First-principles data

1. Ag₂SiTe₃ (P2₁/c, no. 14): optB88-vdW conduction-band effective mass 0.51 m₀
2. Ga2Si2O7 (C2/m): DFT (r2SCAN) conduction-band effective mass 0.40 m₀
3. Sr₅CaO₆ (C2/m, no. 12): vdW-DF3-opt2 (remark: doubtful) conduction-band effective mass 0.52 m₀
4. PdTl₂Cl₆ (Fm3̄m, no. 225): MGGAC conduction-band effective mass 0.84 m₀
5. RbZnP (P6̄m2, no. 187): DFT (r2SCAN) conduction-band effective mass 0.18 m₀
6. Ra₄Mg₄SbP₃H₄ (P3m1, no. 156): r²SCAN+rVV10 conduction-band effective mass 0.41 m₀
7. Cd₄ZnSe₄S (P1, no. 1): DFT (PBEsol) conduction-band effective mass 0.07 m₀
8. Ca2MgSe3 (Immm): vdW-DF3-opt1 (remark: doubtful) conduction-band effective mass 0.42 m₀
9. BaSrTl₄S₄ (P2/m, no. 10): rVV10 conduction-band effective mass 0.33 m₀
10. TlHClBr (Cm, no. 8): DFT (PBEsol) conduction-band effective mass 0.65 m₀
11. ScAl₄N₅ (Immm, no. 71): hybrid DFT (HSE06) conduction-band effective mass 0.49 m₀
12. RbInS2 (R-3m): DFT (PBEsol) conduction-band effective mass 0.20 m₀
13. Mg2Ga2S2Se3 (P-3m1), sheet, 1 layer: r²SCAN+rVV10 conduction-band effective mass 0.16 m₀
14. Ge₂SeTe (Pmc2₁, no. 26): rev-vdW-DF2 conduction-band effective mass 0.18 m₀
15. Be₂SiGePSbAs₂ (P1, no. 1): DFT (r2SCAN) (remark: doubtful: the gap is so narrow that the bands may be inverted) conduction-band effective mass 0.14 m₀
16. K₂SeSO₈ (P1, no. 1): vdW-DF-cx conduction-band effective mass 2.28 m₀
17. Na₂PtS₂ (Immm, no. 71): HISS+SOC (remark: doubtful) conduction-band effective mass 0.44 m₀
18. AuInTe₂ (I4̄2m, no. 121): r²SCAN+SOC conduction-band effective mass 0.27 m₀
19. RaPo (Fm3̄m, no. 225): DFT (r2SCAN) (remark: doubtful) conduction-band effective mass 0.15 m₀
20. PbZnSeTe (P3m1, no. 156), nanosheet, thickness of 3 layers: r²SCAN+D3(BJ) conduction-band effective mass 0.17 m₀
21. SrH2PbO2Br2 (Cm): DFT (r2SCAN) conduction-band effective mass 0.58 m₀
22. CuTeSeCl (P2₁/c, no. 14), nanosheet, 1 monolayer: r²SCAN+D4 conduction-band effective mass 1.45 m₀
23. CoS2O6F2 (P-3), sheet, 1 layer: DFT (r2SCAN) conduction-band effective mass 7.10 m₀
24. SnInS2Br (P21/m): WC conduction-band effective mass 0.47 m₀